Computed values

LC-ωPBE-D3(BJ)/SMD//B3LYP-D4 predicts that the aqueous cleavage of the Sb-O bond of Sb(OH)2-OSb(OH)2 (a cluster model of the native oxide of a III-V compound of Sb) by acid hydrolysis with H3O⁺ (extra explicit waters: 3, etchant: 1 M, mechanism: associative) (remark: this method missed its lab check; probably too high, as the hydronium must stay beside the bond) has an overall free-energy barrier ΔG‡ (25 °C, largest climb from the reactants or any earlier minimum) of 24.4 kJ mol⁻¹ and a base-10 logarithm of the per-bond Eyring rate in s⁻¹ at 25 °C and an etchant concentration of 1 mol L⁻¹ of 8.5. RPBE predicts that the bcc Mo(110) / C11b WSi2(110) junction (stack order bottom → top, 10:4 coincidence-lattice match, strained by at most 0.7%, twist angle 5° between consecutive crystals' close-packed rows) (remark: the same calculation in r2SCAN missed its lab check; an idealized interface; a lower structure may exist) has a W_adh, WSi2 on Mo of 3.92 J/m2. r2SCAN gives an O atom (bonded to 2 In and 2 Ga; to 1 In and 2 Ga without the defect; 2.58 Å from the defect) at interstitial H (charge -1; as H on metal; nearest metals Ga at 1.6 Å, Ga at 2.4 Å, Ga at 2.7 Å, Ga at 2.8 Å and Zn at 3.4 Å) in a-InGaZnO (In:Ga:Zn = 1:2:1) (remark: such values missed their lab check; a learned potential made the glass; usually not the lowest form at this charge) a ¹⁷O QCC (C_Q) of -3.70 MHz and an EFG tensor asymmetry of 0.42. r2SCAN gives interstitial Ta in hafnium zirconate (HfZrO4) (Cmmm) a r_min(Ta–O), charge state q = -2 of 2.19 angstrom and a r_min(Ta–O), charge state q = -3 of 2.19 angstrom. DD-RSH-CAM predicts that Ce at the Li position in trigonal LN (remark: not checked against measurements) has a zero-phonon transition energy for hole capture by the q = +2 defect of 3.75 eV, a structural relaxation energy after a defect of charge +2 captures a hole of 1.23 eV, an average phonon energy for hole capture in charge state +2 of 71 meV, a lower bound to the Huang-Rhys S factor for hole capture at a centre in charge state +2 of 17.2, a classical NMP hole-capture barrier (initial charge state +2) of 1.30 eV and a PL band maximum ħω_max for radiative capture of a VBM hole in charge state +2 of 2.52 eV. r2SCAN on HSE06 geometries gives Ru on Hf's site in monoclinic HfO2 (P21/c) (charge 0, spin 1, about C1 symmetry, nucleus: O with 3 Hf at 2.08 to 2.14 Å, 2.68 Å from the atom with the most spin) (remark: in a test radical the isotropic part was over 25% off the all-electron value) a ¹⁷O isotropic hyperfine coupling constant of -11.6 MHz and an anisotropic part b of the ¹⁷O hyperfine interaction (A∥ = a_iso + 2b) of -4.19 MHz. ωB97M-V//ωB97X-D3(BJ) predicts that gaseous Nb(O)Me2 (name: dimethyloxoniobium) has a Nb 4d weight in the hole orbital created by vertical ionization of 70 %, a Nb 5s weight in the hole orbital created by vertical ionization of 18 %, a weight of the vertical-ionisation hole orbital outside the span of the occupied free-atom shells of 5 % and a root-mean-square radius of the orbital emptied on vertical ionisation of 1.5 angstrom. CCSD(T)//PBE0-D3(BJ) gives the gas-phase reaction WOF4(PMe3) → WOF4 + PMe3 a bond dissociation enthalpy, ΔH_298 of 95.0 kJ mol⁻¹.